Calculated properties

When Sn_Co (site 2 of 2) in C14 TaCo₂ (1 out of 24) is calculated with DFT-PBEsol, the substitution energy E_sub is 0.9 eV.
When Mg_In (site 2 of 2) in In₂Al₃PAs₄ (space group R3m, no. 160) (1 out of 8) is calculated with DFT-HSE06 (remark: doubtful: it includes the strain energy of another functional's geometry), the substitution energy E_sub is 0.1 eV.
We ran DFT-r2SCAN on Be_Zn in kesterite Cu₂ZnSnS₄ (1 out of 4) (remark: doubtful) and found that its substitution energy E_sub is -0.3 eV.
We ran BEEF-vdW on Sn_Ga in Sc₄RuCu₂Ga (space group R3̄m, no. 166) (1 out of 4) and found that its substitution energy E_sub is 0.1 eV.